Computed values

At the r2SCAN level, Co2Ni6Rh (C2/m) shows an elastic constant (C46) of 7.7 GPa. According to r2SCAN+rVV10, Ag<sub>5</sub>PdTe<sub>6</sub> (C2/m) has a calculated band gap with spin-orbit coupling of 0.00 eV. According to r2SCAN+rVV10 shifted to the HSE06 gap, SrPbO<sub>2</sub> (P2<sub>1</sub>/m) has a refractive index at 589 nm (at 6° from c) of 2.19, a refractive index at 589 nm (nearly perpendicular to the bc plane) of 2.23 and a refractive index at 589 nm (along b) of 2.32. At the r2SCAN level, RbHg<sub>2</sub>InF<sub>8</sub> (P-1) shows a mean Bader basin volume (Rb) of 24.4 Å³, a mean Bader basin volume (Hg) of 20.7 Å³, a mean Bader basin volume (In) of 11.4 Å³ and a mean Bader basin volume (F) of 15.3 Å³.